First-principles data

A15 Nb3Al [Pm-3n], -0.5% uniaxial strain along [001]
functional: rVV10
electronic density of states near the Fermi level (within about 0.2 eV): 1.547 states/eV per atom

rhombohedral Co₂AgGe₄ [R-3m]
functional: r2SCAN meta-GGA
incompressibility: 114 GPa

SrN6 [P21/m], +1% uniaxial strain along [100]
functional: revM11
strong-absorption edge at α = 10 × 10⁴ cm⁻¹: 10.85 eV
589 nm reflectivity: 5.685 %
index of refraction at 589 nm: 1.626
extinction coefficient at 589 nm: 0.000
index of refraction at 193 nm: 1.741
extinction coefficient at 193 nm: 0.000

SrRuAs [P4/nmm]
functional: HSE06+D3(BJ)
remark: without LO-TO splitting
highest optical phonon frequency at Γ: 287 cm-1

tetragonal Ca₂Ti₂O₅ [P4/mmm], in the Sr₂Ti₂O₅ lattice
functional: r2SCAN meta-GGA
elastic stiffness constant C33: 130.8 GPa
elastic stiffness constant C44: 45.44 GPa
isotropic Poisson ratio (VRH): 0.275
longitudinal wave speed c_L in a polycrystal: 7.261 km/s
polycrystalline shear wave velocity: 4.045 km/s
elastic-constant Debye temperature T_D: 569.9 K

orthorhombic KAgO₂ [Pmmm], (001) in-plane biaxial strain of -3%
functional: TASK
direction-averaged hole mass m_h (harmonic mean): 1.824 m0

monoclinic BaMnSb₂O₈ [C2/m], ferromagnetic alignment
functional: PBE0-1/3
maximum local spin moment: 2.993 μ_B

orthorhombic GaAl₄NAs₄ [Imm2]
functional: GFN1-xTB (tight binding)
mean atomic volume: 19.7 Å³/atom

rhombohedral CaBi₂SiO₆ [R3]
functional: SCAN
direction-averaged hole mass m_h (harmonic mean): 1.966 m0

Al4PAsSb2 [Cm], +1.5% uniaxial strain along [001]
functional: r2SCAN meta-GGA
calculated lowest direct bandgap: 1.319 eV

Zr4S2Se5Te [P3m1], +1.5% biaxial strain in the (0001) plane
functional: sX-LDA
calculated band gap: 0.00 eV

orthorhombic HgGe₂SnTe₄ [Cmmm]
functional: rMS-RPBEl
remark: doubtful: it includes the strain energy of another functional's geometry
formation enthalpy: -0.09 eV/atom

rhombohedral B₂PAs [R3m], (10-10) in-plane biaxial strain of -1.2%
functional: evGW@r2SCAN
calculated band gap: 1.70 eV

CrCu3 [I4/mmm], on the lattice of CrAu3
functional: r2SCAN meta-GGA
electronic density of states near the Fermi level (within about 0.4 eV): 0.363 states/eV per atom
maximum local spin moment: 4.004 μ_B
orbital magnetic moment μ_L of the most magnetic species: -0.020 μ_B

monoclinic Mo₂WVSe₅Te₃ [Pm], at p = 6 GPa
functional: r2SCAN+rVV10
remark: doubtful: the average over energy may be far from the value at the Fermi level itself, and can even change the other way
electronic density of states near the Fermi level (within about 0.4 eV): 0.316 states/eV per atom

rhombohedral Hf₃CrN₄ [R-3m]
functional: DFT (PBEsol)
mean atomic volume: 10.6 Å³/atom